Computed values

We ran BEEF-vdW on rev-vdW-DF2 geometries on an ordered monolayer of the phosphonic acid C11H25O4P (R-PO(OH)2 → RPO3H* + ½ H2, R = 11-hydroxyundecyl) on bare Ni(111) (3.21 molecules per nm², 1 per cell) (remark: this kind of calculation missed its lab check; such changes were mostly too negative) and found that its ΔΦ is -0.95 eV.

We ran HSE on O on C's site next to Si on C's site in 4H-SiC [P63mc] (4H polytype, charge +1, spin 1/2, on the hexagonal site of C and the quasi-cubic site of C, about Cs symmetry, nucleus: Si with 4 C at 1.88 to 1.89 Å, 2.94 Å from the atom with the most spin) (remark: this charge is never the stable one; the isotropic part lacks core polarization) and found that its ²⁹Si a_iso is -27.9 MHz and its axial component b of the ²⁹Si hyperfine tensor (A∥ = a + 2b) is -2.31 MHz.

We ran r2SCAN on HSE06 geometries on the F–Ca complex (F_O–Ca_Zr) in baddeleyite (O₂Zr) (charge 0, spin 1/2, on the O site with 3 Zr at a mean 2.09 Å, about C1 symmetry, nucleus: Zr with 7 O at 2.05 to 2.27 Å, 3.24 Å from the atom with the most spin) (remark: this charge is never the stable one; the isotropic part is numerically unsure by about 3 MHz; the isotropic part lacks core polarization; in a test radical the isotropic part was over 25% off the all-electron value) and found that its isotropic hyperfine parameter a for zirconium-91 is 3.69 MHz.

When an O atom (neighbours Zn at 1.94 Å (which has 4 O), Zn at 2.13 Å (4 O), In at 2.14 Å (6 O), In at 2.22 Å (3 O); 2.91 Å from the defect) at an O vacancy with one H 2.6 Å away (charge -1; as H on metal; the missing O was bonded to 2 In and 1 Zn; the metals nearest to the vacant site are In at 1.5 Å, In at 1.9 Å, Zn at 3.3 Å, Zn at 3.4 Å and Zn at 3.5 Å) in InGaZnO₄ in a low-density amorphous state at 5.53 g/cm³ is calculated with HSE06 ΔSCF on r2SCAN geometries (remark: not checked against measurements; a learned potential made the glass; the structure isn't a minimum in HSE06; metals trap two of the electrons, and in HSE06 such forms are almost never as stable as charge +1; without the cell's charged background, about 0.2 eV higher per unit of positive charge), the core-electron binding energy shift ΔCEBE of O 1s from the O mean in the defect-free film is -0.08 eV.

When gaseous MgH(NEt2) (name: (diethylamido)hydridomagnesium) is calculated with binary-encounter-Bethe (BEB) theory on Hartree-Fock orbitals with an ωB97M-V threshold (remark: not checked against measurements), the position of the maximum in the electron ionisation cross-section is 70 eV.

We ran r²SCAN on interstitial O near the interface of amorphous Al2O3 on amorphous InGa3Zn2O8 (4.4 Å into the amorphous InGa3Zn2O8 from interface 1, bonded to 1 In + 2 O at charge +2, bonded to 1 Ga + 1 In + 1 Zn at charge -2) (remark: one site in one model; a metastable level in HSE06; the glass itself may hold the carrier; the defect moves or rebonds away from this site; its depth differs with its charge; the same calculation in HSE06 missed its lab check) and found that its defect level (0/-1) above EV of a-InGa₃Zn₂O₈ is 0.82 eV and its defect level (-1/-2) above EV of a-InGa₃Zn₂O₈ is 0.47 eV.

When Cl on O's site next to Si on Al's site in alpha-Al2O3 [R-3c] (charge -1, spin 1/2, about C1 symmetry, nucleus: Si with 3 O at 1.84 to 2.03 Å, part of the defect and with the most spin) is calculated with DD-PBE0 on HSE06 geometries (remark: the isotropic part lacks core polarization), the ²⁹Si a_iso is -857 MHz and the axial component b of the ²⁹Si hyperfine tensor (A∥ = a + 2b) is -79.4 MHz.

We ran r2SCAN on HSE06 geometries on Cu on Zn's site next to Na on Zn's site in wurtzite ZnO [P63mc] (charge 0, spin 1, about Cs symmetry, nucleus: Zn with 4 O at 1.96 to 1.97 Å, 3.25 Å from the atom with the most spin, mean of 2 alike) and found that its ⁶⁷Zn quadrupolar coupling constant CQ is 6.20 MHz and its atomic spin population (Voronoi partitioning) is 0.009 electrons.

We ran rev-vdW-DF2 on an ordered monolayer of the alkyne C12H5F17 (R-C≡CH → RCC* + ½ H2, R = 1H,1H,2H,2H-perfluorodecyl) on clean Co(0001) (molecular coverage 2.72 nm⁻², 1 per periodic cell) (remark: not checked against measurements; uncertain by about 0.2 μB) and found that its Δμ_spin of the ferromagnetic slab (coated − uncoated) is -1.8 μB per molecule.

When a Ga atom (neighbours O at 1.78, 1.80, 1.88 and 2.01 Å; nearest metal Ga at 2.80 Å; 2.1 Å from the defect) at an O vacancy (charge +1; the missing O was bonded to 3 Ga; nearest metals Ga at 2.1 Å, Ga at 2.5 Å, Ga at 2.6 Å, Zn at 2.7 Å and Ga at 3.5 Å) in non-crystalline In–Ga–Zn oxide with [In]:[Ga]:[Zn] = 1:3:2 is calculated with r²SCAN (remark: not checked against measurements; a learned potential made the glass; this method's Ga and In couplings were 30 to 70% too small in two measured radicals; the isotropic part lacks core polarization; this form is never the stable one in HSE06), the ⁶⁹Ga Fermi-contact hyperfine constant is 105 MHz, the principal hyperfine parameter Aii(⁶⁹Ga), smallest by absolute value is 100 MHz, the ⁶⁹Ga hyperfine coupling Ayy (intermediate-magnitude principal value) is 101 MHz and the largest-magnitude principal value of the ⁶⁹Ga hyperfine tensor is 113 MHz.

We ran HSE on the O–F complex (O_N–F_O) in sinoite (N₂OSi₂) (charge +1, spin 1/2, about C1 symmetry, nucleus: N with 3 Si at 1.70 to 1.74 Å, 3.16 Å from the atom with the most spin) (remark: this charge is never the stable one) and found that its ¹⁴N principal hyperfine coupling constant (smallest in magnitude) is 1.59 MHz, its nitrogen-14 hyperfine interaction tensor eigenvalue with the middle absolute value is 1.64 MHz, its ¹⁴N HFC tensor principal value of greatest magnitude is 2.85 MHz and its core spin-polarisation contribution to the ¹⁴N Fermi contact term is -0.21 MHz.

When F diffusion into the W(110) surface (1.8 F/nm², most stable site at depth ≤ 2.15 Å → most stable site at 2.15–4.3 Å depth) is calculated with rev-vdW-DF2 (remark: not checked against measurements; not the effective barrier, as the route passes a lower minimum that would trap the atom), the saddle-point energy relative to the initial site, ZPE not included is 1.51 eV.

We ran HISS on C replacing La (C_La) in hexagonal La₂O₃ [P3̄m1, trigonal] (μ_tot(q = -2) = 1 μB, μ_tot(q = -3) = 2 μB, q = -3 in a metastable atomic configuration) (remark: it has rearranged away from the named sites; one charge is never the lowest (negative U); the same atoms are lower as another defect; such values missed their lab check) and found that its Franck-Condon photoionization energy for electron release from charge -3 is 1.40 eV.

When a freestanding 2.95-nm-thick (001)-oriented thin film of AsNb [I4₁md, tetragonal] (asymmetric slab of 20 atomic layers, ordered O adlayer (8.3 atoms/nm²) on the Nb-terminated top surface, 300 K, transport along the lower-conductivity in-plane <100> direction) is calculated with PBEsol + non-self-consistent spin-orbit coupling on rescaled r2SCAN geometries (remark: not checked against measurements), the Sharvin conductance per unit width is 6.54 G₀/nm, the G_ballistic/A is 0.173 ×10¹⁵ S/m², the ballistic conductance per unit area relative to bulk is 3.74 and the σ/σ_bulk (same constant τ) is 3.47.

We ran r2SCAN+rVV10 on a Si dangling bond (backed by three Si, a centre of the Pb family) near the interface of SiO₂/Si₀.₇₅Ge₀.₂₅(110) strained to Si (0.9 Å into the Si0.75Ge0.25 from interface 1, total charge 0, reaction: Si• + H2S → Si-SH + H) (remark: one path at one site in one model; the bonds that change differ from those named; the released atom ends up bonded, not free; the products have a lower arrangement; not checked against measurements) and found that its final-state energy relative to the isolated neutral dangling bond and gas-phase H₂S is 0.08 eV.

When a Ge atom (in Cl3Ge; bonded to 3 Cl, and to O of the surface) of reacted GeCl4 (split into Cl3Ge (on Hf and O) and Cl (on Hf)) on bare monoclinic HfO2(-111) (coverage 0.76 per nm²) is calculated with PBEsol ΔSCF on r2SCAN+rVV10 geometries (remark: not checked against measurements; a 3p hole stands in for the 3d one; other products may be lower; less sure, as electrons probably drifted into a level that the hole pulls down), the Ge 3d5/2 XPS peak shift in binding energy, referenced to Ge with 4 bonded Cl neighbours in GeCl₄ vapour is -1.20 eV.